First-principles data

PtSe (space group P4₂/m) by r²SCAN+rVV10 => shear modulus 40 GPa, Young's modulus 108 GPa
Sr₄Bi₆O₁₉ (space group I23), Niᵢ by r2SCAN meta-GGA => change of the cell's net moment with one Ni atom added 2 μB